At the r2SCAN with the coupling to phonons level, Sc₆Bi₅Te in C2/m, #12 shows a r2SCAN Sommerfeld coefficient of 8.56 mJ/(mol K²).